When rhombohedral Cd2Hg3S3Se2 (R-3m, No. 166) (in the unit cell of Cd2Pb3S3Se2) is calculated with DFT (r2SCAN), the D(E) averaged from about 0.2 eV below to about 0.2 eV above EF is 0.414 states/eV per atom.
We ran DFT (PBEsol) on zinc-blende manganese monotelluride (-0.75% (111) biaxial strain) and found that its D(E) averaged from about 0.2 eV below to about 0.2 eV above EF is 0.626 states/eV per atom, its avg. Fermi velocity vF is 2.083 10⁵ m/s, its near-EF spin polarization is -56.24 %, its maximum atom-resolved spin moment is 4.246 μ_B, its MAE (positive for easy axis) is 0.027 meV atom⁻¹ and its magneto-crystalline anisotropy energy (MAE) per volume (positive values favour an easy axis) is 0.141 MJ/m³. As measured, unstrained MnTe (NiAs type, P63/mmc) has an ordered moment of 5 μB (for Mn).